Task: estimate the DD-PBE0 on HSE06 geometries result for In on Hf's site next to S on O's site in monoclinic HfO2 (space group P21/c) (charge 0, spin 1/2, on the O site with 3 Hf at a mean 2.08 Å, about C1 symmetry, nucleus: Hf with 6 O at 2.07 to 2.19 Å and 1 S at 2.46 Å, 2.46 Å from the atom with the most spin) (remark: this charge is never the stable one; the isotropic part lacks core polarization).
Answer: Hf-177 isotropic HFCC -12.2 MHz and ¹⁷⁷Hf anisotropic hyperfine parameter b (A∥ = a + 2b) -0.59 MHz

Q: What does PBEsol ΔSCF on r2SCAN+rVV10 geometries give for a surface Zr atom (bonded to 6 O, and to N of the adsorbate; 1.0 Å below the adsorbate-free surface's top heavy atom) beside the adsorbed product of the step O-H* + ZrCp(NMe2)3 → O-Zr(C5H5)(NMe2)2* + HNMe2 on hydroxylated (001) surface of monoclinic ZrO2 with 7.5 bridging OH groups per nm² (at a coverage of 0.93/nm²) (remark: its lab check passed, but had no case like this; its calibration, in a metal, may not carry over; the product may have lower forms; less sure for a transition metal in a compound)?
A: The Zr 3d5/2 core ionization energy (relative to the vacuum level of the surface with no adsorbate, calibrated using one experimental peak) is 186.16 eV.

Q: What does HSE06 give for Mg on Hf's site next to N on O's site in HfZrO4 (space group Pc) (polar orthorhombic phase, Hf and Zr in alternate (001) planes, charge +2, spin 1/2, on the O site with 2 Hf and 1 Zr at a mean 2.11 Å, about C1 symmetry, nucleus: O with 1 N at 1.34 Å, 1 Mg at 2.09 Å, 1 Zr at 2.39 Å and 1 Hf at 2.89 Å, 1.34 Å from the atom with the most spin)?
A: The p contribution to the site's PAW-sphere spin magnetisation is 0.156 electrons.

Q: What does optB88-vdW//rev-vdW-DF2 give for SiClF3(ads) → SiClF2(ads) + F(ads) on CoSi2(110) with mixed Co/Si termination (remark: the same calculation in rev-vdW-DF2 missed its lab check; DFT didn't follow the whole path)?
A: The activation barrier relative to the adsorbed reactant is 0.92 eV and the apparent activation energy relative to the gas-phase reactant is 0.55 eV.

Q: What does transition-state theory on r2SCAN+rVV10 give for the reaction Al-O + NH3 → Al-NH2 + H-O of one molecule with one Al-O bond in amorphous LaAlO3 (at one 1.78 Å bond picked for a low transition state and for a low product, with the attacked Al bonded to 4 O, and the leaving O to 3 Al and 1 La at angles of 91°, 92° and 175° to the bond) (remark: not checked against measurements; a learned potential made the glass; other bonds change too; no tunnelling or back reaction)?
A: The log10(A/s⁻¹) at 25 °C (ZPE term included in A) is 15.1, the log10(A/s⁻¹) at 400 °C (ZPE term included in A) is 14.0 and the log10(A/s⁻¹) at 900 °C (ZPE term included in A) is 13.6.

Q: What does r2SCAN+rVV10 give for the reaction CoCl2(CO)* + 2 H* (on O) → Co vacancy holding 2 H + CoCl2(CO)(g) at a top Co atom (originally bonded to 5 O) on clean CoO(100) (surface unit cell of 1.42 nm²) (remark: not checked against measurements; a state may be metastable; a structure isn't fully relaxed; another spin state is close in energy; its electronic state is in doubt)?
A: The ΔE_des of the etch product is 3.46 eV.

Q: What does binary-encounter-Bethe (BEB) theory on G0W0 levels//ωB97X-D3(BJ) give for gaseous RhHF2 (name: difluorohydridorhodium) (remark: not checked against measurements)?
A: The Maxwellian EII rate coefficient at kT_e = 2 eV is 8.4e-17 m³/s, the Maxwellian EII rate coefficient at kT_e = 3 eV is 9.1e-16 m³/s, the Maxwellian EII rate coefficient at kT_e = 5 eV is 7.4e-15 m³/s and the Maxwellian EII rate coefficient at kT_e = 10 eV is 4.5e-14 m³/s.

Task: estimate the RPBE + harmonic transition-state theory on rescaled r2SCAN geometries and vibrations result for a single F atom inserted into amorphous Ti42C17N41 (average over structural realizations, tunnelling omitted) (remark: not checked against measurements; a site's energy may be too low, if the glass itself settled; a cell of the glass isn't fully settled; the settled glass's own saddles weren't calculated, which makes the barrier unsure; a most stable site has a host atom moved to another place, and a lower one may have been missed; the glass itself settled at a site, which makes this unsure; for H in metallic glasses such barriers are mostly above the measured ones; a learned potential made the glass; may be off by several orders of magnitude).
Answer: common logarithm of the diffusion coefficient D (m² s⁻¹) at 25 °C -48.7, common logarithm of the diffusion coefficient D (m² s⁻¹) at 100 °C -40.3 and common logarithm of the diffusion coefficient D (m² s⁻¹) at 400 °C -25.4

Q: What does DD-RSH-CAM give for a potassium substitutional on aluminum in CuAu-ordered AlAs2Ga (space group P-4m2) (ordered phase of the alloy)?
A: The maximum stable charge state is 1 e and the minimum stable charge state is -2 e.

Q: What does PBE0-D3(BJ)/SMD//B3LYP-D4 with no outer waters give for the aqueous conversion of [Y(C4H5O6)(H2O)6]²⁺ (dodecahedral, singlet, ligand bound by 1 alcohol OH and 1 carboxyl O, protonated at alcohol O, carboxyl O and coordinated alcohol O) to [Y(C4H5O6)(H2O)5]²⁺ (dodecahedral, singlet, ligand bound by 2 alcohol OH and 1 carboxyl O, protonated at carboxyl O and coordinated alcohol O ×2) (balanced by liquid water; ligand, in any protonation state: L-tartrate) (remark: not checked against measurements)?
A: The standard ΔG at 25 °C is 18.6 kJ mol⁻¹.

Task: estimate the DD-r2SCAN result for a complex of a hydrogen interstitial defect and a silicon-on-nitrogen antisite in β-trisilicon tetranitride (space group P63/m) (N site with 3 Si ligands, mean bond length 1.74 Å, net spin moment 0 μB when the charge is 0 and 1 μB when it is -1) (remark: one charge is never the lowest (negative U); one vibration describes it poorly; such values missed their lab check).
Answer: Huang–Rhys factor in charge state 0, starting from the geometry of charge state -1 38, effective vibrational energy ħΩ of the charge 0 state along the 0/-1 configuration coordinate 44 meV, Huang–Rhys factor in charge state -1, starting from the geometry of charge state 0 22, effective vibrational energy ħΩ of the charge -1 state along the 0/-1 configuration coordinate 44 meV and emission linewidth at 0 K for hole capture by the -1 charge state 0.62 eV

Task: estimate the r²SCAN result for Nb at the Rh(111)/β-Si3N4(0001) coincidence interface (solute coverage 1 atom per 1.56 nm², 25:3 coincidence cell, 30° rotation, Si3N4 strained 2% and 2%) (remark: not checked against measurements; an idealized interface, with no sites tried inside the Si3N4).
Answer: min E_seg vs. substitutional solute in bulk Rh (E_seg < 0: segregation favored) -0.54 eV

Q: What does rev-vdW-DF2 on r2SCAN+rVV10 geometries give for one Ne atom in SnO2 (amorphous) (at one cell's bottleneck, in a ring of 4 Sn and 4 O atoms, centred 1.66 Å from the nearest atom of the undisturbed glass, closest contact Ne to O 2.08 Å) (remark: not checked against measurements; a learned potential made the glass; bonds of the glass change)?
A: The permeation barrier (highest point on the lowest-barrier path through the glass, relative to the free gas) is 3.01 eV and the diffusion energy barrier ΔE_diff (top of the easiest pathway through the glass, with the lowest-energy site as zero) is 2.07 eV.

Task: estimate the HSE06 result for oxygen interstitial close to the amorphous HfO2/amorphous Al2O3 interface (depth 0.9 Å from interface 2 into amorphous Al2O3, bonded to 2 O (charge +2), to 2 Al + 2 Hf (charge -2), E_F at VBM(a-HfO2), relative to gas-phase O2 molecules) (remark: one site in one model; includes a wider rearrangement of the stack; the defect moves or rebonds away from this site; not converged with the cell's size; not checked against measurements).
Answer: formation energy for a defect charge of -1 3.05 eV

Task: estimate the r²SCAN result for the Si-Si pair (Si on Ru's site) in Ru (space group P63/mmc) (96-site supercell) (remark: this method missed its lab check on indium's pairs in Cu and Ag; the interaction reaches far, so further shells and periodic images may matter).
Answer: E_bind for the most energetically favourable geometry found (positive if bound) 0.089 eV

Task: estimate the HSE06 on r2SCAN+rVV10 geometries result for monoclinic P21/c ZrO2 with 6.25% cation-site Ga doping and 1.56% of O sites vacant for charge compensation (lattice-matched to the polar phase's (001) plane under +1% biaxial strain, own minimum-energy orientation, cation disorder from a single Zr30Ga2O63 SQS) (remark: not checked against measurements).
Answer: highest occupied state relative to that of the polar Pca2_1 film (anion alignment) 0.08 eV and conduction band edge relative to that of the polar Pca21 film, with levels aligned at the anions 0.26 eV